Relaxed structures from a DFT study of Al on Mg's site next to a vacancy of Mg in MgO (Fm-3m)

They can include metastable forms, forms that only their symmetry keeps from distorting, and reference structures, such as a clean host or a free molecule. Many lattices were held, and may come from another functional. Learned potentials proposed many of the starting structures, and made any amorphous part.

A supercell with the defect (1 Al, 78 Mg and 80 O atoms, charge +1, net moment 2 μB), relaxed in HSE06:
159
Lattice="4.2038 8.4076 -8.4076 8.4076 8.4076 4.2038 8.4076 -8.4076 4.2038" pbc="T T T"
Mg 4.207 6.312 -6.305
O 6.308 6.315 -6.314
Mg 6.325 8.409 -6.311
Mg 8.464 10.505 -6.269
O 10.511 12.631 -4.311
O 8.413 2.101 -4.22
Mg 10.488 2.104 -4.204
O 12.579 2.102 -4.195
O 2.112 4.201 -4.192
Mg 4.215 4.208 -4.204
O 6.301 4.216 -4.22
Mg 8.392 4.207 -4.207
O 10.496 4.199 -4.192
Mg 12.587 4.215 -4.201
O 4.2 6.312 -4.203
Mg 6.31 6.298 -4.199
O 8.406 6.307 -4.203
Mg 10.503 6.311 -4.211
O 6.315 8.411 -4.211
Mg 8.419 8.404 -4.203
O 10.51 8.415 -4.212
Mg 12.602 8.405 -4.203
O 8.407 10.515 -4.194
Mg 10.51 10.51 -4.174
O 12.614 10.515 -4.194
Mg 12.607 12.618 -4.195
O 6.301 2.108 -2.212
O 8.402 0.006 -2.094
Mg 10.491 0.001 -2.097
O 12.612 0.012 -2.102
O 2.12 2.102 -2.071
Mg 4.261 2.098 -2.144
Mg 8.343 2.099 -2.141
O 10.483 2.102 -2.071
Mg 12.608 2.102 -2.103
O 14.753 2.115 -2.135
Mg 6.303 4.148 -2.058
O 4.221 4.199 -2.079
O 8.384 4.197 -2.078
Mg 10.486 4.202 -2.098
O 12.607 4.193 -2.1
Mg 14.713 4.203 -2.106
O 6.304 6.303 -2.092
Mg 8.399 6.309 -2.103
O 10.504 6.299 -2.098
Mg 12.607 6.303 -2.103
O 14.725 6.285 -2.109
Mg 16.817 6.317 -2.098
Mg 6.312 8.408 -2.104
O 8.411 8.41 -2.099
Mg 10.511 8.405 -2.1
O 12.609 8.4 -2.105
Mg 14.71 8.403 -2.106
Mg 8.411 10.509 -2.096
O 10.51 10.524 -2.106
Mg 12.612 10.509 -2.103
O 14.712 10.51 -2.113
Mg 10.513 12.619 -2.081
O 12.599 12.62 -2.114
Mg 14.712 12.617 -2.107
Mg 6.303 0.052 -2.048
Mg 6.306 -2.136 -0.001
O 8.422 -2.122 0.003
Mg 10.507 -2.105 0.005
O 6.305 -0.114 0.006
O 2.12 0.027 0
Mg 4.263 -0.044 -0.005
Mg 8.347 -0.044 -0.002
O 10.49 0.027 0.002
Mg 12.631 -0.012 -0.002
Mg 1.976 2.098 -0.007
O 4.205 2.106 0.002
O 8.404 2.106 0.005
Mg 10.634 2.097 -0.002
O 12.644 2.104 -0.008
Mg 14.734 2.1 0.002
Mg 4.255 4.246 -0.004
Mg 8.353 4.246 -0.003
O 10.472 4.173 0.012
Mg 12.631 4.214 -0.003
O 14.733 4.198 -0.022
Mg 16.823 4.21 0.01
Mg 6.305 6.341 0
O 8.413 6.322 0.008
Mg 10.505 6.312 0
O 12.604 6.294 -0.002
Mg 14.717 6.314 0.007
O 16.818 6.303 -0.003
Mg 18.912 6.309 0.004
Mg 8.415 8.413 0.001
O 10.514 8.412 0.006
Mg 12.621 8.404 -0.002
O 14.711 8.396 -0.017
Mg 16.799 8.406 0.001
O 18.91 8.403 -0.003
Mg 21.002 8.398 0.004
Mg 10.519 10.51 0.001
O 12.601 10.511 -0.018
Mg 14.711 10.509 -0.031
O 6.305 4.312 0.149
Mg 6.306 0.04 2.044
Mg 6.298 -4.206 2.106
O 8.414 -4.213 2.115
Mg 10.522 -4.206 2.108
Mg 4.213 -2.106 2.102
O 6.306 -2.119 2.112
Mg 8.397 -2.108 2.104
O 10.509 -2.101 2.106
Mg 12.617 -2.096 2.101
O 4.224 0.021 2.092
O 8.389 0.02 2.094
Mg 10.494 0.003 2.097
O 12.608 0.011 2.095
Mg 8.354 2.098 2.142
O 10.473 2.115 2.068
Mg 12.63 2.102 2.11
O 14.72 2.102 2.104
O 4.336 4.201 2.096
Al 6.306 4.16 2.056
O 8.277 4.202 2.096
Mg 10.514 4.203 2.098
O 12.61 4.193 2.089
Mg 14.722 4.202 2.099
O 16.833 4.202 2.095
O 6.306 6.207 2.119
Mg 8.405 6.319 2.106
O 10.497 6.293 2.1
Mg 12.623 6.302 2.099
O 14.714 6.286 2.091
Mg 16.804 6.306 2.102
O 18.917 6.304 2.098
O 8.399 8.408 2.111
Mg 10.523 8.41 2.105
O 12.612 8.41 2.108
O 6.307 2.252 2.204
O 10.544 -4.234 4.218
O 8.412 -2.109 4.205
Mg 10.512 -2.096 4.2
O 12.605 -2.086 4.207
O 10.502 0.005 4.196
Mg 12.603 0.005 4.199
O 14.713 0.001 4.216
Mg 10.499 2.101 4.205
O 12.602 2.102 4.193
Mg 14.714 2.104 4.204
O 16.824 2.102 4.211
O 10.49 4.2 4.181
Mg 12.607 4.2 4.2
O 14.717 4.192 4.201
Mg 16.823 4.2 4.21
O 8.41 6.312 4.201
Mg 10.513 6.305 4.202
O 12.597 6.285 4.199
O 12.62 -0.007 6.301
Mg 14.707 0.017 6.31
Mg 12.607 2.104 6.299
O 14.71 2.103 6.303
Mg 16.799 2.104 6.297
O 12.605 4.201 6.298
